Q: What does DFT (PBEsol) give for ZrNbPd2Si4 (Pm)?
A: The formation energy from the elements is -0.5 eV atom⁻¹.

Task: estimate the r2SCAN meta-GGA result for Sr4AuZn3 (Pmm2).
Answer: formation energy from the elements -0.4 eV atom⁻¹

Q: What does DFT (PBEsol) give for ZnIn2GeO6 (No. 123)?
A: The formation energy from the elements is -1.1 eV atom⁻¹.

Task: estimate the HSE06 hybrid DFT result for Nb5Mo (No. 65) (remark: doubtful: it includes the strain energy of another functional's geometry).
Answer: formation energy from the elements 0.0 eV atom⁻¹

Task: estimate the PET-OMAD-S (machine-learned potential) result for Au2CuSn4 (R-3m).
Answer: formation energy from the elements -0.1 eV atom⁻¹

Q: What does GAM give for Zr2CoNi (No. 38)?
A: The formation energy from the elements is -0.2 eV atom⁻¹.

Task: estimate the HSE06 hybrid DFT result for scheelite-type YVO4.
Answer: formation energy from the elements -3.2 eV atom⁻¹

Q: What does HSE06 hybrid DFT give for CsKSF6 (No. 149)?
A: The formation energy from the elements is -2.1 eV atom⁻¹.

Q: What does PET-OMat-S (machine-learned potential) give for WRu8 (No. 139)?
A: The formation energy from the elements is 0.1 eV atom⁻¹.

Q: What does PET-MAD-S 1.6 (machine-learned potential) give for Nb2PdTe4 (No. 12)?
A: The formation energy from the elements is -0.5 eV atom⁻¹.

Task: estimate the SevenNet-l3i5 (machine-learned potential) result for In3Al2As2Sb3 (No. 160).
Answer: formation energy from the elements -0.2 eV atom⁻¹

Task: estimate the r2SCAN meta-GGA result for Ir8Ag (No. 139).
Answer: formation energy from the elements 0.4 eV atom⁻¹